Simulation summary

| formula | symmetry | functional | result | experimental value |
|---|---|---|---|---|
| calciotantite (Ta₄CaO₁₁) | - | r2SCAN | cell parameter a 6.222 Å; c-axis length 12.287 Å | a = 6.213, c = 12.265 Å (powder, Guinier X-ray diffraction) |
| potassium trihydrogen selenite | Pbcn | revPBE+D3 | cell parameter a 15.979 Å; lattice constant b 6.284 Å; c-axis length 6.448 Å | - |
| GdPt2 | Fd-3m | r²SCAN0 | cell parameter a 7.650 Å | a = 7.577 Å (C15 Cu2Mg type) |
| rock-salt BaO | Fm-3m | PBEsol | cell parameter a 5.490 Å | a = 5.54 Å (NaCl type) |